DFT results

Calculations on Ba2MgSeO6(110) (Fm-3m) (8.4 Å film) with PBEsol yield a surface energy of 1.1 J/m².